Y₃Rh₂Cu (space group P3̄m1, no. 164) by DFT-r2SCAN => net magnetic moment μ 0.0 μB/atom
ordered V₃Sn₀.₅Si₀.₅ (space group Pm3̄, no. 200) by DFT-r2SCAN (remark: the magnetic order is undecided) => net magnetic moment μ 0.2 μB/atom
RbSrBr₃ (space group Imma, no. 74) by r²SCAN+rVV10 => net magnetic moment μ 0.0 μB/atom
Sc₆MnAs₂ (space group P6̄2m, no. 189) by DFT-r2SCAN => net magnetic moment μ 0.2 μB/atom
Na₂SiP₂ (space group Ibam, no. 72) by DFT-r2SCAN => net magnetic moment μ 0.0 μB/atom
InSb₂Se₃ (space group C2/m, no. 12) by r²SCAN+rVV10 => net magnetic moment μ 0.0 μB/atom
Ba₂SrWO₆ (space group Fm3̄m, no. 225) by DFT-r2SCAN => net magnetic moment μ 0.0 μB/atom
NaCuO₂ (space group Cmcm, no. 63) by r²SCAN+U => net magnetic moment μ 0.0 μB/atom
SrIr₃Ge₂ (space group P6/mmm, no. 191) by DFT-r2SCAN => net magnetic moment μ 0.0 μB/atom
CoNb₂O₆ (space group P4₂/mnm, no. 136) by DFT-r2SCAN => net magnetic moment μ 0.0 μB/atom
BaAg3Al2 (space group P6/mmm) by DFT-r2SCAN => net magnetic moment μ 0.0 μB/atom
Ba2Ca2As2O (space group I4/mmm) by r²SCAN+rVV10 => net magnetic moment μ 0.0 μB/atom
Mn₂Sb₂O₇ (space group C2/m, no. 12) by r²SCAN+U => net magnetic moment μ 0.0 μB/atom
spinel ZnIn₂O₄ (space group Fd3̄m, no. 227) by r²SCANh => net magnetic moment μ 0.0 μB/atom
HfP₂ (space group Pnma, no. 62) by DFT-r2SCAN => net magnetic moment μ 0.0 μB/atom
TiV₅ (space group P1̄, no. 2) by DFT-r2SCAN => net magnetic moment μ 0.0 μB/atom
Ca₄NiZn₃ (space group Pmm2, no. 25) by DFT-r2SCAN => net magnetic moment μ 0.0 μB/atom
Fe₃SnSi₂ (space group P6/mmm, no. 191) by DFT-r2SCAN => net magnetic moment μ 0.0 μB/atom
AgVCl₅ (space group C2/c, no. 15) by DFT-HSE06 (remark: the magnetic order is undecided) => net magnetic moment μ 0.1 μB/atom
HfMn (space group Pm3̄m, no. 221) by DFT-r2SCAN => net magnetic moment μ 1.2 μB/atom
Fe4GaAl3 (space group Pmmm) by DFT-r2SCAN => net magnetic moment μ 0.0 μB/atom
AcB6 (space group Pm-3m) by DFT-r2SCAN => net magnetic moment μ 0.0 μB/atom
MoMn₂B₄ (space group Immm, no. 71) by DFT-r2SCAN => net magnetic moment μ 0.6 μB/atom
AgIn₂AsSe₂ (space group I4̄m2, no. 119) by r²SCAN+rVV10 => net magnetic moment μ 0.0 μB/atom
2H-NbS2 (space group P63/mmc) by DFT-r2SCAN => net magnetic moment μ 0.0 μB/atom
Hg2Ge2As3P (space group C2) by DFT-HSE06 => net magnetic moment μ 0.0 μB/atom
Ca₂InOsO₆ (space group P2₁/c, no. 14) by DFT-r2SCAN => net magnetic moment μ 0.0 μB/atom
NaAgGa₂O₄ (space group P3̄m1, no. 164) by DFT-r2SCAN => net magnetic moment μ 0.0 μB/atom
ZnC5PO3NH6Cl2 (space group P21/c) by r²SCAN+D4 => net magnetic moment μ 0.0 μB/atom
In₂SnTe (space group I4̄2d, no. 122) by r²SCAN+rVV10 => net magnetic moment μ 0.0 μB/atom
BiS (space group P3̄m1, no. 164) by r²SCAN+rVV10 => net magnetic moment μ 0.0 μB/atom
chalcopyrite CuAlSe₂ by r²SCAN+rVV10 => net magnetic moment μ 0.0 μB/atom